FeSiTb (P4/nmm) by DFT-r2SCAN (remark: 4f moments left out) → net spin moment 0.00 μB per atom; vs measured: saturation moment per atom 1.37 μB (PbFCl type)
AsPdSe (P2₁3) by revTPSS → net spin moment 0.00 μB per atom
Cu₆S₄₂Si₅TiY₁₈ (R3) by r²SCANh → net spin moment 0.00 μB per atom
AlMgMnS₄ (Imma) by DFT-r2SCAN → net spin moment 0.57 μB per atom
AgBiCa (P6₃mc) by r²SCAN+rVV10 → net spin moment 0.00 μB per atom
orthorhombic O₅TiY₂ by DFT-PBEsol → net spin moment 0.00 μB per atom
1T-chromium diselenide by DFT-r2SCAN → net spin moment 0.77 μB per atom
Ge₇O₃₂TcZr₈ (C2) by DFT-r2SCAN → net spin moment 0.00 μB per atom